Formula & System & Theory & Remark & Result \\
\hline
α-cristobalite SiO$_2$(101) surface with 4.9 single silanols/nm² & etch step (*O)3Si(OCH3) + H2O(g) → (*O)2Si(OCH3)(OH) + *OH (H2O breaking the Si-O back bond), 1.63 nm² cell & HSE06-D3(BJ)//r²SCAN+rVV10 with a CCSD(T) cluster correction & r2SCAN+rVV10 missed its lab check on barriers & activation barrier (from the adsorbed state) 1.98 eV; transition-state energy (relative to the separated reactants) 1.32 eV; reverse barrier 0.61 eV \\
Pca21-phase Hf$_{0.5}$Zr$_{0.5}$O$_2$ doped with 12.5% Al and 6.25% Ti (cation-site basis) and containing 3.12% compensating O vacancies (O-site basis) & stress-free, one quasi-random Hf13Zr13Al4Ti2O62 cell & r²SCAN+rVV10 & a more distorted form of the stress-free polar phase is lower & effective coordination number of Ti 4.8; mean bond length of Ti 1.940 Å; effective coordination number of O 3.0; mean bond length of O 2.064 Å \\